When triclinic Fe4MgO16P4 (P-1, #2) is calculated with HSE06, the calculated least direct gap is 1.84 eV.

We ran r2SCAN+rVV10 on (HCl)2(Br2) (P-1) and found that its electron density of states mass is 7.7 m_e, its effective density of conduction states at 300 K is 5.3e+20 per cm³, its distance to the next conduction band is 2.92 eV, its hole mass is 5.3 m_e, its hole density of states mass is 9.2 m_e and its effective density of valence states at 300 K is 7.1e+20 per cm³.

We ran r²SCAN on Ba5In2Ge (I4/mcm) and found that its nearest neighbours (In–In) is 2.79 Å, its nearest neighbours (Ba–In) is 3.60 Å and its nearest neighbours (Ba–Ge) is 3.68 Å.

When Sc4CAs (C2/c) is calculated with r²SCAN, the nearest neighbours (Sc–C) is 2.23 Å and the nearest neighbours (Sc–As) is 2.69 Å.

When monoclinic HoRb2SmTe4 (P2/m, #10) is calculated with r2SCAN+rVV10, the hole mass (along b) is 0.38 m_e, the hole mass (along a) is 0.38 m_e and the hole mass (normal to the ab plane) is 2.5 m_e.

When tetragonal Au2Mn (I4/mmm, #139) is calculated with r²SCAN, the bulk modulus is 131 GPa.

We ran r²SCAN on TaRuRhIr (Pmmm) and found that its mean interband ε2 from 800 to 2500 nm is 33.

We ran r2SCAN+rVV10 on RbPa3S6 (P21/m) and found that its plasma frequency is 0.79 eV, its rms Fermi velocity is 1.03 ×10⁵ m/s, its resistivity times mean free path is 88.9 ×10⁻¹⁶ Ω m², its lowest plasma frequency is 0.35 eV, its highest plasma frequency is 1.17 eV and its resistivity times mean free path along best axis is 44.1 ×10⁻¹⁶ Ω m².

We ran r²SCAN on orthorhombic BFe (Cmcm, #63) and found that its unscreened plasma energy of free electrons is 5.42 eV, its least unscreened plasma energy over polarisations is 4.88 eV, its sunlight absorbed by an opaque piece is 43 %, its daylight through a 10 nm film is 29 %, its width of hyperbolic range is 0.00 eV and its mean interband ε2 from 800 to 2500 nm is 26.

When monoclinic Bi4La2ScY (P2/m, #10) is calculated with r2SCAN+rVV10, the nearest neighbours (Sc–Bi) is 3.08 Å, the nearest neighbours (Y–Bi) is 3.14 Å and the nearest neighbours (La–Bi) is 3.25 Å.

We ran r²SCAN on Li2AcInS4 (I-42m) and found that its quadrupole coupling size (In) is 14.5 MHz, its highest NQR line (In) is 2.41 MHz, its field gradient Vzz (Ac) is -2.22 ×10²¹ V/m², its field gradient's asymmetry (Ac) is 0.00, its field gradient Vzz (S) is 7.53 ×10²¹ V/m² and its field gradient's asymmetry (S) is 0.41.

We ran r2SCAN+rVV10 on C13H10F3N3O2 (P-1) and found that its electrons per atom (filled shells, C 2p) is 2.6, its band centre from the valence band top (filled shells, C 2p) is -5.25 eV, its electrons per atom (filled shells, H 1s) is 0.6, its band centre from the valence band top (filled shells, H 1s) is -6.40 eV, its electrons per atom (filled shells, O 2p) is 4.8 and its band centre from the valence band top (filled shells, O 2p) is -3.71 eV.

We ran r²SCAN on tetragonal CoNb2Pt9 (P4/mmm, #123) and found that its states at the Fermi level per eV per atom of its element (Nb 4d) is 0.29, its states at the Fermi level per eV per atom of its element (Co 3d) is 0.74 and its states at the Fermi level per eV per atom of its element (Pt 5d) is 0.28.

We ran r²SCAN on rhombohedral CuF12K6 (R-3, #148) and found that its quadrupole coupling size (Cu) is 0.596 MHz and its highest NQR line (Cu) is 0.298 MHz.

We ran r²SCAN on tetragonal Fe2Ni9W (P4/mmm, #123) and found that its plasma frequency is 2.33 eV, its rms Fermi velocity is 2.10 ×10⁵ m/s, its resistivity times mean free path is 25.6 ×10⁻¹⁶ Ω m², its lowest plasma frequency is 0.91 eV, its highest plasma frequency is 2.79 eV and its resistivity times mean free path along best axis is 18.1 ×10⁻¹⁶ Ω m².

We ran r2SCAN+rVV10 on triclinic C14H11CrNO2 (P-1, #2) and found that its nearest neighbours (H–C) is 1.08 Å, its nearest neighbours (C–O) is 1.17 Å, its nearest neighbours (N–C) is 1.35 Å, its nearest neighbours (C–C) is 1.38 Å and its nearest neighbours (Cr–C) is 1.80 Å.